aqueous cleavage of the Si-O bond of Si-OH at a corner of the cage Si4O6, whose other corners bear H (a cluster model of SiO2) by acid hydrolysis with H3O⁺, plus 3 explicit H2O, etchant conc. 1 M, proceeding associatively by LC-ωPBE-D3(BJ)/SMD//B3LYP-D4 (remark: this method missed its lab check; probably too high, as the hydronium must stay beside the bond) -> Gibbs energy of the third intermediate relative to the separated reactants (adduct, 25 °C) 61.0 kJ/mol, Gibbs energy of the fourth transition state relative to the separated reactants (Si-O breaks, 25 °C) 72.2 kJ/mol, Gibbs energy of the product complex relative to the separated reactants (25 °C) 34.5 kJ/mol
HF₂⁻(aq) cleavage of the Si-O linkage in SiF₃-OAl(OH)₃⁻, a cluster representing Al silicate, plus 3 explicit H2O, etchant conc. 1 M, proceeding associatively by ωB97M-V/C-PCM//B3LYP-D4 (remark: this method missed its lab check; continuum solvation is poor at so high a charge; includes the metal's uptake of water; the metal may hold too few waters; forms with a further bridge, which can be much lower, were left out) -> Gibbs energy of the third intermediate relative to the separated reactants (adduct, 25 °C) 4.2 kJ/mol, Gibbs energy of the fourth transition state relative to the separated reactants (Si-O breaks, 25 °C) 31.3 kJ/mol, Gibbs energy of the product complex relative to the separated reactants (25 °C) -17.4 kJ/mol
aqueous Si–N hydrolysis (cluster: SiF₃-N(CH₃)₂, model for: SiCN, reagent: H2O, assisting species: H₃PO₄), plus 3 explicit H2O, etchant conc. 1 M, proceeding associatively by ωB97M-V/C-PCM//B3LYP-D4 (remark: this method missed its lab check) -> Gibbs energy of the third intermediate relative to the separated reactants (adduct, 25 °C) -49.4 kJ/mol, Gibbs energy of the product complex relative to the separated reactants (25 °C) -86.1 kJ/mol
the aqueous cleavage of the Si-N bond of Si(NH2)2(OH)-NHSiH3 (a cluster model of silicon nitride) by H3PO4, 6 further explicit waters, etchant at 1 mol/L, associative path by r2SCAN-D4/SMD//B3LYP-D4 (remark: this method missed its lab check) -> Gibbs energy of the third intermediate relative to the separated reactants (adduct, 25 °C) -41.9 kJ/mol, Gibbs energy of the fourth transition state relative to the separated reactants (H transfer, 25 °C) -43.0 kJ/mol, Gibbs energy of the fourth intermediate relative to the separated reactants (adduct, 25 °C) -41.3 kJ/mol, Gibbs energy of the fifth transition state relative to the separated reactants (2 H transfers, 25 °C) -41.0 kJ/mol, Gibbs energy of the fifth intermediate relative to the separated reactants (adduct, 25 °C) -72.2 kJ/mol, Gibbs energy of the sixth transition state relative to the separated reactants (Si-N breaks, 25 °C) -53.0 kJ/mol
aqueous reaction of NH₃ with Si(NH₂)₃–NH₂ (a molecular model of silicon nitride) to cleave the Si–N linkage, plus 3 explicit H2O, etchant conc. 1 M, proceeding associatively by ωB97M-V/SMD//B3LYP-D4 (remark: this method missed its lab check) -> Gibbs energy of the third intermediate relative to the separated reactants (adduct, 25 °C) 58.2 kJ/mol, Gibbs energy of the product complex relative to the separated reactants (25 °C) 5.9 kJ/mol